DFT results

hexagonal NTa (P-62m), diffusion of interstitial H, quantum tunneling not included, unspecified crystallographic direction; r²SCAN + harmonic transition-state theory (remark: not checked against measurements); deuterium-to-hydrogen diffusivity ratio at 100 °C 0.76; deuterium-to-hydrogen diffusivity ratio at 400 °C 0.77; deuterium-to-hydrogen diffusivity ratio at 800 °C 0.75
cubic NZr (Fm-3m), diffusion of interstitial H, ignoring quantum-mechanical tunneling; r²SCAN + harmonic transition-state theory (remark: not checked against measurements); deuterium-to-hydrogen diffusivity ratio at 100 °C 0.82; deuterium-to-hydrogen diffusivity ratio at 400 °C 0.83; deuterium-to-hydrogen diffusivity ratio at 800 °C 0.78
OsAl (Pm-3m), H migration by the interstitial mechanism, no tunneling; r²SCAN + harmonic transition-state theory (remark: not checked against measurements); deuterium-to-hydrogen diffusivity ratio at 100 °C 0.58; deuterium-to-hydrogen diffusivity ratio at 400 °C 0.66; deuterium-to-hydrogen diffusivity ratio at 800 °C 0.69
hexagonal Ti (P63/mmc), diffusion of interstitial H, quantum tunneling not included, unspecified crystallographic direction; r²SCAN + harmonic transition-state theory (remark: this method missed its lab check on activation energies); deuterium-to-hydrogen diffusivity ratio at 100 °C 1.06; deuterium-to-hydrogen diffusivity ratio at 400 °C 0.83; deuterium-to-hydrogen diffusivity ratio at 800 °C 0.75
AuAl2 (Fm-3m), H migration by the interstitial mechanism, no tunneling; r²SCAN + harmonic transition-state theory (remark: not checked against measurements; rough, as the barrier is comparable to kT); deuterium-to-hydrogen diffusivity ratio at 100 °C 0.62; deuterium-to-hydrogen diffusivity ratio at 400 °C 0.69; deuterium-to-hydrogen diffusivity ratio at 800 °C 0.70